Calculated properties

Formula & Space group & Case & Method & Remark & Result \\
\hline
corundum-type In$_{2}$O$_{3}$ & - & (0001)-oriented surface, 4.9-Å-thick slab & DFT (PBEsol) & - & average nearest-neighbor distance 2.031 Å; slab thickness between the outermost nuclei 3.125 Å; separation of the closest pair of atoms 1.999 Å \\
CdZnTeSe & R3m & - & MACE-MPA-0+D3(BJ) (machine-learned potential) & - & atomic volume 28.7 Å3/atom \\
Li$_{3}$Ga$_{2}$ & R-3m & (0001)-oriented surface, 4.6-Å-thick slab & revPBE & - & surface energy γ 0.71 J/m^2 \\
Si$_{4}$CGe$_{3}$ & Amm2 & neutral V$_\text{Si}$ (next to 1 C), 32-atom supercell, elemental reference states & r2SCAN meta-GGA & doubtful: it includes the strain energy of another functional's geometry & formation enthalpy 1.55 eV \\
zinc-blende GaP & - & neutral P$_\text{i}$, Ga-rich case, periodic cell with 32 atoms & DFT (PBEsol) & - & formation enthalpy 4.69 eV \\
ordered W$_{0.5}$Mo$_{0.5}$N & P6$_{3}$/mmc & Ti$_\text{W}$, 1 in every 8 substituted & DFT (PBE) & - & near-Fermi-level density of states (DOS, window half-width ≈ 0.4 eV) 0.326 states/eV per atom \\
diamond cubic Si & - & (110)-oriented surface, d$_{slab}$ = 5.8 Å, hydrogen termination & DFT (PBEsol) & - & film thickness t between the outermost non-hydrogen atom centers 3.807 Å; minimum pair distance r$_{min}$ (H atoms omitted) 2.341 Å \\
ScGaO$_{3}$ & R-3 & Sn$_\text{Sc}$, 1 in every 8 substituted & DFT (PBE) & doubtful & substitution energy 6.43 eV \\
BiSbSeTe$_{2}$ & R3m & isolated sheet, thickness of 2 layers & HSE06@PBE & doubtful & ionization potential (IP) 4.80 eV \\
ordered NbAs$_{1.5}$P$_{0.5}$ & Cm & (010)-oriented surface, 8.3-Å-thick slab & optB86b-vdW & doubtful: it includes the strain energy of another functional's geometry & surface energy γ 1.90 J/m^2 \\
ordered In$_{0.5}$Ga$_{0.5}$Se & P3m1 & isolated sheet, thickness of 4 layers & PBE+D3 & - & ionization potential (IP) 5.43 eV \\
GeSiN$_{2}$O & P2$_{1}$ & (001)-oriented surface, 4.8-Å-thick slab & DFT (PBEsol) & - & calculated electronic band gap 2.48 eV \\